Calculated properties

With r2SCAN+rVV10, we obtain for the reaction Mo(C6H6)* + H2 → MoH(C6H6)* + H* (with that H on an atom that held the fragment, with further changes of bonds) on amorphous Si3N4 with 4.3 NH2 and 4.3 NH per nm², carrying the product of Mo(C6H6)2 → Mo(C6H6)* + C6H6 (1.16 nm² cell) (remark: one patch of a glass that a learned potential made; the precursor's own reaction is doubtful; the slab has a lower form) a net Bader charge of the reacting N atom at the TS of -2.19 e and a net Bader charge of the reacting Mo atom at the TS of 1.08 e.